Formula & Symmetry & System & Method & Remark & Result \\
\hline
Sc$_{2}$C (discandium carbide) & R$\bar{3}$m & NSP calculation & r²SCAN & - & cell volume per atom 18 Å³ per atom \\
scandium carbide (Sc$_{4}$C$_{3}$) & I$\bar{4}$3d & (310) surface plane & r²SCAN & may be polar & surface formation energy 1.9 J/m2 \\
BeGa$_{2}$SiN$_{4}$ & I$\bar{4}$2m & (112) surface plane & r²SCAN & may be polar & surface formation energy 2.8 J/m2 \\
Mn-Ga compound Mn$_{5}$Ga & C2/m & (110) surface plane & r²SCAN & perhaps lowered by a distortion & surface formation energy 1.6 J/m2 \\